DFT results

Calculations on gaseous YH(NEtMe)2 (name: bis(ethylmethylamido)hydridoyttrium) with ωB97M-V without VV10//ωB97X-D3(BJ) (remark: not checked against measurements) yield an orientationally averaged static electronic polarizability of 21.3 Å³.
Calculations on gaseous NbPhF4 (name: tetrafluoro(phenyl)niobium) with ωB97M-V without VV10//ωB97X-D3(BJ) (remark: not checked against measurements) yield an orientationally averaged static electronic polarizability of 17.0 Å³.